Computed values

Formula, Symmetry, Functional, Remark, Enthalpy of formation [eV/atom]
ZrRhPdAg, "Pmmm, #47", HSE, -, -0.7
K4CdAs2, "R-3m, #166", r2SCAN+rVV10, -, -0.5
ScIrGa, "P-6m2, #187", LDA, -, -0.8
AlPSe3, "C2/m, #12", PBEsol+D3(BJ), doubtful: it includes the strain energy of another functional's geometry, -0.3